Simulation summary

We ran MACE-MPA-0 (machine-learned potential) on MgCdGa$_4$O$_8$ (R3m, #160) (remark: doubtful: the cell and its end members may not have kept one structure) and found that its MgGa$_2$O$_4$–CdGa$_2$O$_4$ mixing energy (R3m endmembers as reference) is -2.616 meV atom⁻¹.